First-principles data

RPBE gives P impurity in the Σ5 (001) twist GB of fcc Ir (one solute atom per 0.74 nm²) (remark: the same calculation in r2SCAN missed its lab check) a lowest segregation energy, referenced to a substitutional site in bulk Ir (negative values favour segregation) of -1.45 eV.